Calculated properties

Crystal & Case & Theory & Remark & Result \\
\hline
gaseous SiH2FBr & name: bromofluorosilane & binary-encounter-Bethe (BEB) theory on Hartree-Fock orbitals with an ωB97M-V threshold & this method missed its lab check & maximum total ionisation cross section by electron impact 7.93 Å² \\
gaseous SnH(vinyl) & name: hydrido(vinyl)tin & binary-encounter-Bethe (BEB) theory on G0W0 levels//ωB97X-D3(BJ) & this method missed its lab check & maximum total ionisation cross section by electron impact 10.6 Å² \\
gaseous In(NEtMe)3 & name: tris(ethylmethylamido)indium & binary-encounter-Bethe (BEB) theory on Hartree-Fock orbitals with an ωB97M-V threshold & this method missed its lab check & maximum total ionisation cross section by electron impact 34.8 Å² \\
gaseous AlHBr2 & name: dibromohydridoaluminium & binary-encounter-Bethe (BEB) theory on Hartree-Fock orbitals with an ωB97M-V threshold & this method missed its lab check & maximum total ionisation cross section by electron impact 11.0 Å² \\
gaseous GeCl3(OPh) & name: trichloro(phenoxy)germane & binary-encounter-Bethe (BEB) theory on G0W0 levels//ωB97X-D3(BJ) & this method missed its lab check & maximum total ionisation cross section by electron impact 27.7 Å² \\
gaseous W(CF3)Cl5 & name: pentachloro(trifluoromethyl)tungsten & binary-encounter-Bethe (BEB) theory on G0W0 levels//ωB97X-D3(BJ) & not checked against measurements & maximum total ionisation cross section by electron impact 25.8 Å²; electron energy E$_{max}$ at peak ionization cross section 80 eV \\
gaseous SiF3(O2CH) & name: trifluoro(formato)silane & binary-encounter-Bethe (BEB) theory on G0W0 levels//ωB97X-D3(BJ) & this method missed its lab check & maximum total ionisation cross section by electron impact 10.1 Å² \\
gaseous Zn(CF3) & name: (trifluoromethyl)zinc & binary-encounter-Bethe (BEB) theory on Hartree-Fock orbitals with an ωB97M-V threshold & this method missed its lab check & maximum total ionisation cross section by electron impact 7.17 Å² \\
gaseous PMe2(NCO) & name: (isocyanato)dimethylphosphine & binary-encounter-Bethe (BEB) theory on G0W0 levels//ωB97X-D3(BJ) & this method missed its lab check & maximum total ionisation cross section by electron impact 14.4 Å² \\
gaseous MnEt(CO)4 & name: tetracarbonyl(ethyl)manganese & binary-encounter-Bethe (BEB) theory on Hartree-Fock orbitals with an ωB97M-V threshold & not checked against measurements; its ionization threshold is unsure & maximum total ionisation cross section by electron impact 18.7 Å²; electron energy E$_{max}$ at peak ionization cross section 94 eV \\
gaseous SiHFClI & name: chlorofluoroiodosilane & binary-encounter-Bethe (BEB) theory on G0W0 levels//ωB97X-D3(BJ) & this method missed its lab check & maximum total ionisation cross section by electron impact 12.3 Å² \\
gaseous Pt(CO)2(py) & name: dicarbonyl(pyridine)platinum & binary-encounter-Bethe (BEB) theory on Hartree-Fock orbitals with an ωB97M-V threshold & not checked against measurements & maximum total ionisation cross section by electron impact 23.6 Å²; electron energy E$_{max}$ at peak ionization cross section 81 eV \\
gaseous TeO(OH)2 & name: dihydroxooxotellurium & binary-encounter-Bethe (BEB) theory on Hartree-Fock orbitals with an ωB97M-V threshold & this method missed its lab check & maximum total ionisation cross section by electron impact 8.53 Å² \\
gaseous MgCl(NEt2) & name: chloro(diethylamido)magnesium & binary-encounter-Bethe (BEB) theory on Hartree-Fock orbitals with an ωB97M-V threshold & this method missed its lab check & maximum total ionisation cross section by electron impact 18.7 Å² \\
gaseous TaMe3 & name: trimethyltantalum & binary-encounter-Bethe (BEB) theory on G0W0 levels//ωB97X-D3(BJ) & not checked against measurements; a ground state's spin is unsure; spin-contaminated & maximum total ionisation cross section by electron impact 17.2 Å²; electron energy E$_{max}$ at peak ionization cross section 63 eV \\
gaseous Si(OMe)3(OCH2CF3) & name: trimethoxy(2,2,2-trifluoroethoxy)silane & binary-encounter-Bethe (BEB) theory on Hartree-Fock orbitals with an ωB97M-V threshold & this method missed its lab check & maximum total ionisation cross section by electron impact 22.0 Å² \\